1. hexagonal Ag3Cu (P63/mmc): SCAN (remark: doubtful: it includes the strain energy of another functional's geometry) formation energy per atom 0.1 eV/atom
2. Pb3SeTe2 (C2/c): mBEEF (remark: doubtful: it includes the strain energy of another functional's geometry) formation energy per atom -0.4 eV/atom
3. Sn2SSe3 (Pmn21), sheet, 1 layer: rev-vdW-DF2 formation energy per atom -0.3 eV/atom
4. tetragonal Sn4Cu4AuPd3 (I4mm): DFT-r2SCAN formation energy per atom -0.2 eV/atom